formula  case  functional  remark  initial state (IS) energy with the zero set at the noninteracting neutral dangling bond, gas-phase H₂ and Si₀.₇₅Ge₀.₂₅ valence-band-edge hole [eV]
a Ge dangling bond (backed by two Si and one Ge) near the interface of SiO2 on relaxed Si0.75Ge0.25(001)  1.4 Å into the Si0.75Ge0.25 from interface 1, total charge +1, reaction: Ge-H + H on an anion → bare Ge + H2  DFT (r2SCAN)  one path at one site in one model; the reactants have a lower arrangement; the same calculation in HSE06 missed its lab check  0.56